* H_1 on Ir(111): transition-state theory on PBEsol with r2SCAN+rVV10's prefactor (remark: the same calculation in r2SCAN+rVV10 missed its lab check on barriers; only a scale, as the barrier is under 3 kT) rate per path of hopping in the easiest direction (25 °C) 4e+12 s⁻¹, rate per path of hopping in the easiest direction (100 °C) 5.4e+12 s⁻¹, rate per path of hopping in the easiest direction (250 °C) 7.8e+12 s⁻¹, rate per path of hopping in the easiest direction (400 °C) 9.7e+12 s⁻¹
* periodic bulk crystal of HfF4 [C2/c], etch reaction HfF4(s) + C2H6(g) → HfF3(C2H5)(g) + HF(g): HSE06-D3(BJ)//r2SCAN+rVV10 (remark: only r2SCAN+rVV10 has a lab check's verdict) overall reaction energy per atom removed 4.61 eV